First-principles data

Y3Au2Al (P4/mmm) by r²SCAN+SOC → N(E) within ~0.4 eV of E_F 0.513 states/eV per atom
La3PtCu (C2/m) by DFT (r2SCAN) → mean atomic volume 28 A^3/atom
CaYRh2 (P4/mmm), neutral Rh vacancy (V(Rh)), 32-atom cell, from the pure elements by hybrid DFT (HSE06) (remark: doubtful: it includes the strain energy of another functional's geometry) → defect formation enthalpy ΔH_f 1.3 eV
BaGaTaO5 (C2/c) by HSE12 → calculated band gap 5.5 eV
BaCu2Sb2Se6 (P-1), (010) facet, 6.8 Å film by hybrid DFT (HSE06) → electron affinity (EA) 4.5 eV
Ga4GeSb2Se (I-42m), Sn substituting for Sb, 1 in 10 by SCAN+rVV10 (remark: doubtful: it includes the strain energy of another functional's geometry) → energy of substitution 0.7 eV
rock-salt plutonium monotelluride, (110) facet, 8.7 Å film by HSEsol → magnetization M 3.0 μ_B/atom
La2YNi2B2N3 (I4/mmm) by PBEsol+DMFT → largest long-lived d-shell local moment in the paramagnetic state 0.018 μ_B, maximum instantaneous local moment of a d shell 0.768 μ_B
Cs5HF4 (I4/m), (110) facet, 13.4 Å film by r²SCAN+D3(BJ)-ATM+SOC (remark: doubtful: it includes the strain energy of another functional's geometry) → surface energy per unit area 0.3 J/m²
FePt2Ga (I4/mmm), (100) facet, 3.9 Å film by hybrid DFT (HSE06) (remark: doubtful: it includes the strain energy of another functional's geometry) → surface energy per unit area 1.7 J/m²
MgLa2P2, (100) film, about 12 Å thick (on the ordered crystal's own axes), with Y for the outermost La by DFT (PBEsol) → WF 3.0 eV
Hf3V2S10 (C2/m), two-dimensional structure, 1 layer by r²SCAN+D3(BJ) → magnetization M 0.1 μ_B/atom